Simulation summary

orthorhombic NpBr2Cl2 (Cmmm, no. 65) was studied in r²SCAN+rVV10, where its calculated Eg equals 1.2 eV.

triclinic C3H4N4 (P-1, no. 2) was studied in HSE06, where its calculated Eg equals 3.5 eV.

Within HSE06, monoclinic Tl3MoCl7 (Cm, no. 8) is found to have a calculated Eg of 1.2 eV.

rhombohedral Na3EuF6 (R-3, no. 148) was studied in HSE06, where its calculated Eg equals 5.2 eV.